First-principles data

DFT (r2SCAN) predicts that D03 TaW3 has a shear modulus of elasticity of 125 GPa and an E of 329 GPa.

r2SCAN+rVV10 gives Mg2ZnBeTe4 [No. 7] a shear modulus of elasticity of 20 GPa and an E of 51 GPa.

DFT (r2SCAN) predicts that Sc2TiCO2 [No. 194] has a shear modulus of elasticity of 137 GPa and an E of 333 GPa.

DFT (r2SCAN) gives aragonite-type SmBO3 a shear modulus of elasticity of 60 GPa and an E of 155 GPa.